At the r2SCAN+rVV10 level, C₈H₁₅F₆N₂P (space group P2₁/m, No. 11) shows a mean Bader charge (C) of 0.31 e, a mean Bader charge (H) of 0.07 e, a mean Bader charge (P) of 4.00 e, a mean Bader charge (N) of -1.32 e and a mean Bader charge (F) of -0.83 e.

At the r2SCAN level, MgMn₆GaGe₅ (space group Cm, No. 8) shows a mean Bader charge (Mg) of 1.63 e, a mean Bader charge (Mn) of 0.34 e, a mean Bader charge (Ga) of -0.22 e and a mean Bader charge (Ge) of -0.69 e.

At the r2SCAN+rVV10 level, Y₆MgTe₈ (space group Fm3̄m, No. 225) shows a mean Bader charge (Y) of 1.71 e, a mean Bader charge (Mg) of 1.64 e and a mean Bader charge (Te) of -1.49 e.

At the r2SCAN+rVV10 level, KPb₂SbCl₈ (space group P2/m, No. 10) shows a mean Bader charge (K) of 0.86 e, a mean Bader charge (Pb) of 1.35 e, a mean Bader charge (Sb) of 1.73 e and a mean Bader charge (Cl) of -0.66 e.

According to r2SCAN, Ta₃S₂ (space group Aem2, No. 39) has a mean Bader charge (Ta) of 0.73 e and a mean Bader charge (S) of -1.10 e.

At the r2SCAN+rVV10 level, BaSrAu₂Bi₂ (space group P3̄m1, No. 164) shows a mean Bader charge (Ba) of 1.33 e, a mean Bader charge (Sr) of 1.46 e, a mean Bader charge (Au) of -0.86 e and a mean Bader charge (Bi) of -0.53 e.

At the r2SCAN level, Zr₄NiAu (space group P4/mcc, No. 124) shows a mean Bader charge (Zr) of 0.81 e, a mean Bader charge (Ni) of -1.66 e and a mean Bader charge (Au) of -1.58 e.

At the r2SCAN+rVV10 level, C₃₀H₂₆MnN₄O₄S₂ (space group P1̄, No. 2) shows a mean Bader charge (N) of -1.41 e, a mean Bader charge (H) of 0.10 e, a mean Bader charge (Mn) of 1.59 e, a mean Bader charge (C) of 0.20 e, a mean Bader charge (O) of -1.22 e and a mean Bader charge (S) of 0.19 e.

According to r2SCAN, Ca2CuGeSi2 (space group Fmmm) has a mean Bader charge (Ca) of 1.41 e, a mean Bader charge (Cu) of -0.55 e, a mean Bader charge (Ge) of -1.04 e and a mean Bader charge (Si) of -0.61 e.

According to r2SCAN, Cr(SH)S (space group Pnma, No. 62) has a mean Bader charge (Cr) of 1.40 e, a mean Bader charge (H) of 0.11 e and a mean Bader charge (S) of -0.75 e.

According to r2SCAN, Ta4Nb2C5 (space group C2/m) has a mean Bader charge (Ta) of 1.67 e, a mean Bader charge (Nb) of 1.60 e and a mean Bader charge (C) of -1.97 e.

According to r2SCAN, Ba₂MgIn₃ (space group Fmmm, No. 69) has a mean Bader charge (Ba) of 1.18 e, a mean Bader charge (Mg) of 1.03 e and a mean Bader charge (In) of -1.13 e.

According to r2SCAN, LaMgZn₁₀ (space group Pmmm, No. 47) has a mean Bader charge (La) of 1.39 e, a mean Bader charge (Mg) of 1.54 e and a mean Bader charge (Zn) of -0.29 e.

According to r2SCAN, Sc4InAl3 (space group Pmma) has a mean Bader charge (Sc) of 1.26 e, a mean Bader charge (In) of -1.42 e and a mean Bader charge (Al) of -1.21 e.

At the r2SCAN level, Y5Sc (space group P-62m) shows a mean Bader charge (Y) of 0.21 e and a mean Bader charge (Sc) of -0.54 e.

At the r2SCAN level, W₂Rh₉Cu (space group P4/mmm, No. 123) shows a mean Bader charge (W) of 1.16 e, a mean Bader charge (Rh) of -0.28 e and a mean Bader charge (Cu) of 0.21 e.